DFT results

At the r²SCAN level, ordered Ba1.5Sr0.5ZnAsSb in No. 6 shows a formation enthalpy of -1.08 eV/atom.
At the GGA-PBEsol level, Rb2AsCl5 in No. 107 (remark: doubtful) shows a conduction-band effective mass of 1.38 mₑ.
According to PBEsol+SOC, MoIr in P4/mmm has a density of states N(E) averaged over approximately EF ± 0.2 eV of 0.537 states/eV per atom and a ⟨vF⟩ of 6.965 10⁵ m/s.
According to rev-vdW-DF2, RbMgTlF4 (rubidium magnesium thallium fluoride) in No. 107 has a cell volume per atom of 16.8 Å^3/atom.